Fe7Ge3 (C2/m) by r2SCAN meta-GGA -> heat of formation -0.01 eV/atom
monoclinic C11H14O3S2 (P21, monoclinic) by r2SCAN+rVV10 -> heat of formation -0.24 eV/atom
cubic La5Rh3Al2 (I213, cubic) by r2SCAN meta-GGA -> heat of formation -0.72 eV/atom
orthorhombic Hf2Co2Al (Immm, orthorhombic) by r2SCAN meta-GGA -> heat of formation -0.40 eV/atom